* arsenic selenide [C2/m], atomically thin sheet, 2 layers: PBE+D3(BJ) cleavage energy 0.51 J m⁻²
* ordered Sn0.25Si1.75GeC [P3m1]: PBEsol lattice constant a 3.529 Å, c lattice constant 23.71 Å
* PdAu [R-3m], neutral gold vacancy defect (VAu), under +1% of biaxial strain in the (0001) plane ({111} on the underlying cubic axes), 32-atom cell: PBEsol average outward breathing displacement of the defect's nearest neighbours -0.050 Å, largest displacement of a host atom 0.068 Å
* Ti2HfCN2 [Imm2], Mo substituting for Ti (site 2 of 2), 1 in 10: PBE density of states N(E) averaged over approximately EF ± 0.4 eV 0.335 states/eV per atom
* (111) NaPb3 surface [Pm-3m], 11.2 Å film: revPBE+D3(BJ) (remark: doubtful) density of states N(E) averaged over approximately EF ± 0.2 eV 0.515 states/eV per atom
* Li2MgCd [Fm-3m]: PBE lattice constant a 6.693 Å, D_calc 3.337 g/cm³, ⟨dNN⟩ 2.898 Å, minimum nearest-neighbour distance 2.898 Å
* Be2Cd2Se3Te [Pmm2]: PBE E_f -0.55 eV/atom
* silicon nitride, (0001) thin film, about 7 Å thick, with P for the outermost N: HSE06@PBE electron affinity 3.93 eV
* ordered PbSe0.75S0.25 [Pm-3m], indium-for-lead substitution (InPb) (next to 6 Se), 1 in 16: mBJ (remark: doubtful) net spin magnetic moment per cell 0.407 Bohr magnetons, highest spin moment of any atom 0.129 Bohr magnetons
* (010) ordered HgSe0.2Te0.8 surface [Cm], 9.1 Å film: PBE+D3(BJ) (remark: doubtful: it includes the strain energy of another functional's geometry) γ_surf 0.28 J m⁻²
* rock-salt PbTe [Fm-3m], neutral Pb-on-Te antisite, 32-atom cell, Pb-rich: r2SCAN+rVV10 (remark: doubtful: it includes the strain energy of another functional's geometry) defect formation enthalpy ΔHf 1.39 eV
* ZrAs2 [Pnma]: PBEsol density of states N(E) averaged over approximately EF ± 0.4 eV 0.182 states/eV per atom
* (100) CoNiAl2 surface [Pmma], 8.1 Å film: r2SCAN WF 4.90 eV
* Cs2Rb [Fmmm], (010) surface, 7.5 Å film: PBEsol WF 2.10 eV
* (100) Ti3MoSi2C6 surface [C2], 14.5 Å film: PBEsol density of states N(E) averaged over approximately EF ± 0.2 eV 0.336 states/eV per atom
* GaAlN2 [P3m1], (11-20) surface, 9.5 Å film: LDA ionization potential 6.14 eV